r2SCAN-L predicts that BGaIn$_2$P$_2$Sb$_2$ (Pmm2, No. 25) (remark: doubtful: it includes the strain energy of another functional's geometry) has a formation energy of 0.0 eV per atom. Stillinger-Weber (force field) predicts that Cd$_3$SeTe$_5$Zn$_3$ (P3m1, No. 156) (at 1.5 gigapascals) (remark: without LO-TO splitting) has a highest zone-center phonon of 296 cm⁻¹. r2SCAN predicts that In5P2As3 (R3m) has a volume of 27 Å³ per atom. r2SCAN gives CuIr$_3$ (Cmmm, No. 65) a density of states within about 0.2 eV of the Fermi level of 1.496 states/eV per atom, a mean Fermi velocity of 3.252 10⁵ m/s, a Drude plasma energy (mean over directions) of 7.147 eV and a resistivity times mean free path, ρλ (mean over directions) of 4.949 10⁻¹⁶ Ω m².